First-principles data

r2SCAN meta-GGA predicts that intermetallic Ba₃In₉Sn₂ in Immm has an ε″ (interband, 0.5 eV) of 103, an ε″ (interband, 0.75 eV) of 60, an ε″ (interband, 1 eV) of 37, an ε″ (interband, 1.25 eV) of 31, an ε″ (interband, 1.5 eV) of 28 and an ε″ (interband, 2 eV) of 22. r2SCAN+rVV10 gives MnSiS₄ in C2/m a largest sphere-integrated spin magnetisation of 2.94 μ_B. r2SCAN meta-GGA gives intermetallic FePt₁₂Zn₃ in P4/mmm an absolute value of the spin moment μ_S at the Fe site (SOC included) of 3.52 μ_B. r2SCAN meta-GGA gives Fe3Ni2Rh2 in C2/m a net magnetic moment μ of 1.75 Bohr magnetons per atom. r2SCAN meta-GGA gives YCu4Ge2 in Cmmm a volume per atom of 15.3 Å^3/atom. r2SCAN+U predicts that Fe₆O₇F₅ in Pm has a spin splitting between the valence band edges of 0.09 eV and an opposite-spin CBM relative to the overall CBM of 1.38 eV. r2SCAN meta-GGA predicts that Pb(N₃)Br in Pnma has a Bader volume averaged over Pb sites of 23.4 Å³, a Bader volume averaged over N sites of 12.9 Å³ and a Bader volume averaged over Br sites of 33.3 Å³. r2SCAN meta-GGA gives intermetallic Rb₂MgSn in Cmcm a Bader partial charge averaged over Rb sites of 0.70 e, a Bader partial charge averaged over Mg sites of 1.05 e and a Bader partial charge averaged over Sn sites of -2.45 e. r2SCAN meta-GGA gives Y3Au4Ge4 in Immm a Bader volume averaged over Y sites of 15.8 Å³, a Bader volume averaged over Au sites of 22.9 Å³ and a Bader volume averaged over Ge sites of 20.5 Å³. r2SCAN+rVV10 predicts that C9H10Br2O in P-1 has a hole effective mass at 16° from the b axis of 1.6 m_e, a hole effective mass at 21 degrees from the crystallographic a direction of 7.4 m_e and a hole eff. mass (21° from ab-plane normal) of 9.1 m_e. r2SCAN meta-GGA predicts that intermetallic Sr₃Mg₅Zn₆ in Immm has an unscreened Drude plasma frequency ħω_p of 4.01 eV, a minimum unscreened plasma energy over polarizations of 3.50 eV, a first (lowest) plasmon energy of 10.39 eV, a Q_LSP (−ε′/ε″) at 633 nm of 0.70, a solar absorptance α_s (opaque) of 31 % and a luminous transmittance T_lum for a 10 nm thin film of 28 %. r2SCAN+rVV10 gives Rb2BaInAs2 in Pmc21 a computed band gap of 0.00 eV. r2SCAN shifted to the HSE06 gap predicts that ZnInF5 in C2/c has an E_onset (direct absorption, α = 1/μm) of 6.65 eV, a computed E_onset − E_g of 1.00 eV, an E_onset (direct absorption, α = 10/μm) of 7.24 eV, a coefficient of direct absorption for 589 nm light of 0.00 per μm and a limiting efficiency of a 0.5-micrometre-thick solar cell based on the direct absorption spectrum of 0.0 %. r2SCAN meta-GGA gives LaInGa in Imma a plasma frequency ω_p of 3.62 eV, an rms Fermi velocity ⟨v_F²⟩^(1/2) of 5.40 ×10⁵ m/s, an electrical resistivity times electron MFP of 21.3 ×10⁻¹⁶ Ω m², a ħω_p,min of 2.97 eV, a ħω_p (max) of 4.04 eV and a resistivity–mean free path product along the best axis of 17.0 ×10⁻¹⁶ Ω m². r2SCAN meta-GGA gives AgSnGeO₅ in C2/c a Bader partial charge averaged over Ag sites of 1.06 e, a Bader partial charge averaged over Sn sites of 2.64 e, a Bader partial charge averaged over Ge sites of 2.48 e and a Bader partial charge averaged over O sites of -1.24 e. r2SCAN meta-GGA gives yttrium iridium phosphide (YIr₂P) in I4₁/amd a shear elastic modulus of 78.6 GPa, a modulus of elasticity of 208 GPa, a Poisson ratio (ν) of 0.33, a density ρ of 12.1 g cm⁻³, an inverse volume compressibility of 198 GPa and a universal elastic anisotropy (A_U) of 0.52.